Computed values

[HSE12s] Rb2Sn2AsBi (P3m1): median optical transition energy = 3.137 eV
[PBEsol] NaInAs (C2/m): atomic volume = 26.6 Å³/atom
[PBEsol] ordered Hf0.5Ti0.5Ir (Pmmm), SL with (m, n) = (3, 3): formation enthalpy = -0.88 eV atom⁻¹
[SevenNet-0 (machine-learned potential)] Co2CuAl3 (Cmmm): K_0 = 159 GPa